Computed values

adsorbate-free Co(0001) surface, ordered monolayer of the phosphonic acid C4H11O3P (R-PO(OH)2 → RPO3* + H2, R = butyl), molecular coverage 3.17 nm⁻², 1 per periodic cell by BEEF-vdW on rev-vdW-DF2 geometries (remark: not checked against measurements) → ΔE_rxn per molecule (vs uncoated surface + gas, negative if favourable) -1.03 eV, work function Φ of the uncoated substrate 5.14 eV